Computed values

Calculations on a surface Ge atom (bonded to 2 Ge, and to O of the adsorbate; 0.2 Å above the adsorbate-free surface's top heavy atom) beside reacted N2O (split into N2 (with no bond to the surface) and O (on Ge)) on p(2×2) asymmetric-dimer reconstruction of clean Ge(100) (at a coverage of 0.78/nm²) with PBEsol ΔSCF on r²SCAN+rVV10 geometries (remark: a 3p hole stands in for the 3d one; other products may be lower) yield a core-level Ge 3d5/2 binding energy (from the vacuum level of the adsorbate-free surface, calibrated to one measured line) of 33.91 eV and a core-level Ge 3d5/2 binding-energy shift (relative to the substrate's own line) of 0.09 eV.